First-principles data

O impurity at the Σ5 (210)[001] symmetric tilt grain boundary in face-centered cubic Ag, 0.75 nm² per solute atom | r2SCAN (remark: not checked against measurements) | surface segregation energy from an interstitial site in bulk Ag, solute at its most stable site on either fracture surface (negative if bound): -0.99 eV